DFT results

crystal, space group, case, theory, remark, result, measured
Zr3TaPb2C3 (zirconium tantalum lead carbide), P3m1, -, r2SCAN, -, formation energy -0.68 eV per atom, -
Ba2Hg5In, Pmmn, -, r2SCAN, -, formation energy -0.47 eV per atom, -
W31N48 (tungsten nitride), Amm2, (011) face, r2SCAN, -, surface energy 2.35 J/m², -
CsAg7Bi8F32 (cesium silver bismuth fluoride), P4/mmm, -, r2SCAN0, -, net magnetic moment 0.00 μB per atom, -
MgBe4Se5 (magnesium beryllium selenide), I-4, -, r2SCAN+rVV10, -, density 4.04 g/cm³; energy above competing phases 40 meV/atom; cohesive energy 4.09 eV/atom, -
RbHf7N8 (rubidium hafnium nitride), R-3m, -, r2SCAN, -, density 11.89 g/cm³; energy above competing phases 28 meV/atom; cohesive energy 6.98 eV/atom; states at Fermi level 0.21 per eV per atom, -
CsSn7Se8S6, R-3, -, r2SCAN+rVV10, -, shear modulus 9 GPa; Young's modulus 23 GPa, -
Sc2W3O12, P213, -, r2SCAN, -, calculated band gap 4.76 eV, -
silicon arsenide, P6_3/mmc, -, r2SCAN, -, shear modulus 21 GPa; Young's modulus 50 GPa, -
(H3O)CdI2Cl, P-3m1, -, r2SCAN+rVV10, -, net magnetic moment 0.00 μB per atom, -
Rb2BeSiO4, F-43m, V_Rb, "r2SCAN, against HSE06's band edges", -, "defect's acceptor level, above the valence-band top 1.02 eV; defect's deepest level, from the nearer band edge 1.02 eV", -
Sc-V-Ru compound ScVRu2, P4/mmm, -, r2SCAN, -, shear modulus 104 GPa; Young's modulus 268 GPa, -
CdCl2, P42/mnm, -, HSE06, -, calculated band gap 3.95 eV, "CdCl2 (phase not stated): band gap = 6.7 eV (35 K, approximate, onset of interband transition above exciton peak, reflectance)"
W-Al compound W2Al, P4/nmm, -, r2SCAN, -, shear modulus 119 GPa; Young's modulus 304 GPa, -
La3CSb, Cmmm, -, r2SCAN, the magnetic order is undecided, largest atomic moment 0.06 μB; magnetisation 0.04 T; size of the spin polarisation at Fermi level 2 %, -
Hg4SeS3(210) surface, P-43m, -, r2SCAN, -, surface energy 0.27 J/m², -
Co2Ni6Be3ZnSi4, F-43m, -, r2SCAN, -, largest atomic moment 0.93 μB; magnetisation 0.00 T; size of the spin polarisation at Fermi level 0.00 %; lead of parallel spins over the best other order -11 meV per magnetic atom, -
antimony pentoxide, P2_1, -, "the study of doping limits (r2SCAN, against HSE06's band edges)", -, p-type doping limit above the valence-band top 1.89 eV; n-type doping limit below the conduction-band bottom -1.51 eV, -
Hf3ZrO8, P-1, -, r2SCAN+rVV10, -, net magnetic moment 0.00 μB per atom, -
Mn7Ni5Al4, P-43m, neutral Mn vacancy, r2SCAN, -, change of the net moment by a vacancy 4.14 μB, -
B25C6N25, Cm, -, HSE06, -, calculated band gap 2.77 eV, -
LaNb2O6 (lanthanum niobium oxide), C2/m, -, r2SCAN, -, shear modulus 61 GPa; Young's modulus 159 GPa, -
barium disulfide, C2/c, -, r2SCAN, -, net magnetic moment 0.00 μB per atom, -
BiTa3Sb12O32, P1, -, r2SCAN, -, formation energy -1.79 eV per atom, -